First-principles data

tetragonal Nb₈V (I4/mmm, #139) was studied in DFT (r2SCAN), where its maximum magnetic moment on an individual atom equals 1.59 μB and its magnetic energy difference ΔE = E_other − E_FM (lowest-energy other order) equals -49 meV per magnetic atom.
tetragonal FePd₇ (I4/mmm, #139) was studied in DFT (r2SCAN), where its maximum magnetic moment on an individual atom equals 3.58 μB, its J_s equals 0.57 T and its magnetic energy difference ΔE = E_other − E_FM (lowest-energy other order) equals 47 meV per magnetic atom.
orthorhombic YMnO3 (Pnma) was studied in r²SCAN+U, where its maximum magnetic moment on an individual atom equals 3.35 μB, its J_s equals 0.82 T and its magnetic energy difference ΔE = E_other − E_FM (lowest-energy other order) equals 4 meV per magnetic atom. In experiments on it, the ordered moment is 3.1 μB (orthorhombic, for Mn, helical magnetic structure, neutron diffraction). In experiments on YMnO3 (hexagonal, P63cm), the saturation moment per atom is 0.04 μB (in a saturating field, average per Mn over oxygen-deficient strained film on Al2O3 with coexisting ferromagnetic and antiferromagnetic regions, SQUID magnetometry).
Within r²SCAN+U, tetragonal PtVO₄ (I4₁md, #109) is found to have a maximum magnetic moment on an individual atom of 0.88 μB, a J_s of 0.00 T and a magnetic energy difference ΔE = E_other − E_FM (lowest-energy other order) of -4 meV per magnetic atom.
Within DFT (r2SCAN), monoclinic NaMn₂(PO₄)(P₂O₇) (C2/c, #15) is found to have a maximum magnetic moment on an individual atom of 3.24 μB, a J_s of 0.00 T and a magnetic energy difference ΔE = E_other − E_FM (lowest-energy other order) of -3 meV per magnetic atom.
hexagonal MnCuGa (P6₃/mmc, #194) was studied in r²SCAN+rVV10, where its maximum magnetic moment on an individual atom equals 3.82 μB, its J_s equals 0.00 T, its magnitude of the spin polarisation of the Fermi-level density of states equals 0.00 % and its magnetic energy difference ΔE = E_other − E_FM (lowest-energy other order) equals -29 meV per magnetic atom.
Within r²SCAN+U, monoclinic Li₂NiMn(PO₄)₂ (P2₁/m, #11) is found to have a maximum magnetic moment on an individual atom of 4.23 μB, a J_s of 0.00 T and a magnetic energy difference ΔE = E_other − E_FM (lowest-energy other order) of -14 meV per magnetic atom.
Within DFT (r2SCAN), LaMn2Ni3 (P6/mmm) is found to have a maximum magnetic moment on an individual atom of 3.56 μB, a J_s of 1.05 T, a magnitude of the spin polarisation of the Fermi-level density of states of 34 % and a magnetic energy difference ΔE = E_other − E_FM (lowest-energy other order) of 33 meV per magnetic atom.